When B2 CoGa (#221) (biaxially strained by +1% in the (110) plane) is calculated with DFT (PBE), the density of states within about 0.2 eV of the Fermi level is 0.640 states/eV per atom, the mean Fermi velocity is 2.650 10⁵ m/s, the energy relative to the unstrained cell is 2.142 meV/atom and the mean in-plane stress, positive in tension is 3.006 GPa.